1. Li2Sm2Ge3 in Cmcm, No. 63, (100) face, Li2Sm2Ge3 termination above Li2Sm2Ge3: r2SCAN tensile surface stress averaged over directions 0.0 N/m
2. Sr3GaRhO6 in R-3c, No. 167, (01-12) face, half a plane of SrGa termination above O: r2SCAN tensile surface stress averaged over directions 0.2 N/m
3. Sr3Sn2O7 in I4/mmm, No. 139, (001) face, O termination above Sr: r2SCAN tensile surface stress averaged over directions 1.3 N/m
4. YAl2 in Fd-3m, No. 227, (100) face, half a plane of Al termination above Y: r2SCAN tensile surface stress averaged over directions 1.7 N/m
5. Sc2CoSi2 in C2/m, No. 12, (20-1) face, Sc termination above ScSi: r2SCAN tensile surface stress averaged over directions 0.6 N/m
6. Zr10Ga6N in P-31m, No. 162, (10-11) face, Ga (out of ZrGa) termination above Zr, Zr (out of ZrGa) and ZrGa: r2SCAN tensile surface stress averaged over directions 1.1 N/m
7. Ba2YAg5S6 in C2/m, No. 12, (31-1) face, S termination above Ag: r2SCAN tensile surface stress averaged over directions 0.3 N/m
8. LiBa2OsO6 in Fm-3m, No. 225, (100) face, half a plane of Ba termination above O: r2SCAN tensile surface stress averaged over directions 1.0 N/m
9. Pd(SeO3)2 in P21/c, No. 14, (001) face, O termination above Se: r2SCAN tensile surface stress averaged over directions 1.0 N/m
10. TaSi2 in I4/mmm, No. 139, (101) face, Si termination above Ta: r2SCAN tensile surface stress averaged over directions 0.7 N/m
11. Ru2MnSn in Fm-3m, (111) surface, ending in half a plane of Mn over Ru: r2SCAN tensile surface stress averaged over directions 0.4 N/m
12. Ni3Ge4 in C2/m, (010) surface, ending in Ni3Ge4 over Ni3Ge4: r2SCAN tensile surface stress averaged over directions 1.6 N/m
13. HfMn2 in P63/mmc, No. 194, (10-11) face, half a plane of Mn termination above 2 Mn: r2SCAN tensile surface stress averaged over directions 0.3 N/m
14. ThAu2In in Fm-3m, (111) surface, ending in half a plane of In over Au: r2SCAN tensile surface stress averaged over directions 1.6 N/m
15. RhH in Fm-3m, No. 225, (100) face, RhH termination above RhH: r2SCAN tensile surface stress averaged over directions 4.2 N/m
16. β1-Ni3Si, (111) face, Ni3Si termination above Ni3Si: r2SCAN tensile surface stress averaged over directions 3.3 N/m
17. Ca2Al3Si4 in Cmc21, No. 36, (010) face, 2 Si termination above Al: r2SCAN tensile surface stress averaged over directions 0.3 N/m
18. Ba3In2Al3 in P63/mmc, No. 194, (0001) face, half a plane of Ba termination above In: r2SCAN tensile surface stress averaged over directions 0.3 N/m
19. ScAgInSn in Pmmm, No. 47, (111) face, ScAgInSn termination above ScAgInSn: r2SCAN tensile surface stress averaged over directions 1.6 N/m
20. PbZrO3 in Pbam, (011) surface, ending in O over O and O: r2SCAN tensile surface stress averaged over directions -0.1 N/m
21. Mg2CdZnSe4 in I-42m, No. 121, (102) face, Mg2CdZnSe4 termination above Mg2CdZnSe4: r²SCAN+rVV10 tensile surface stress averaged over directions 0.2 N/m
22. Ce2NiGa10 in I4/mmm, No. 139, (101) face, Ga termination above Ga, Ga, Ga and Ce: r2SCAN tensile surface stress averaged over directions 2.0 N/m
23. NaTi5Se8 in C2/m, (20-1) surface, ending in half a plane of Na over Se: r2SCAN tensile surface stress averaged over directions 0.0 N/m
24. MgGa2S4 in C2/c, (100) surface, ending in S over half a plane of S, S, Ga, 2 Ga, half a plane of S and 2 S: r2SCAN tensile surface stress averaged over directions 0.2 N/m
25. NbCo2B in P21/c, No. 14, (001) face, Nb termination above B: r2SCAN tensile surface stress averaged over directions 3.1 N/m
26. Y2AuAl6Si4 in R-3m, (0001) surface, ending in Al over Si: r2SCAN tensile surface stress averaged over directions 1.6 N/m
27. Ba4Si3Br2 in P21/c, No. 14, (10-1) face, Ba termination above Ba and Br: r²SCAN+rVV10 tensile surface stress averaged over directions 0.3 N/m
28. La7Pd3 in P63mc, (10-10) surface, ending in La over 2 La: r2SCAN tensile surface stress averaged over directions 1.0 N/m
29. full-Heusler Ni2HfSn in Fm-3m, No. 225, (100) face, half a plane of Ni termination above HfSn: r2SCAN tensile surface stress averaged over directions 1.4 N/m
30. Cs3Cr2Br9 in P63/mmc, No. 194, (10-10) face, half a plane of Cs termination above Br: r²SCAN+U+rVV10 tensile surface stress averaged over directions 0.0 N/m
31. Ti3IrPtIn3 in P-6, No. 174, (0001) face, half a plane of Ti termination above IrPtIn3: r2SCAN tensile surface stress averaged over directions 0.6 N/m
32. UAu2Al in Pnma, (100) surface, ending in U over Al: r2SCAN tensile surface stress averaged over directions 1.3 N/m